Calculated properties

When one O2 molecule on free-standing graphene with a divacancy whose 4 rim atoms are replaced by N is calculated with rev-vdW-DF2 on r2SCAN+rVV10 geometries (remark: r2SCAN+rVV10 missed its lab check on the few such cases measured; one such state, which may not be the lowest), the energy relative to the free gas (dissociated and chemisorbed) is -0.392 eV.

When one HF molecule on free-standing monolayer h-BN with a 13-atom hole (the three rings about one B) whose 9 rim atoms each carry one H is calculated with HSE06-D3(BJ) on r2SCAN+rVV10 geometries (remark: r2SCAN+rVV10 missed its lab check on the few such cases measured; partly strain, at r2SCAN+rVV10's lattice constant; only a gas that has settled in a well meets a barrier), the energy relative to the free gas (at the transition state for passing through) is -0.106 eV.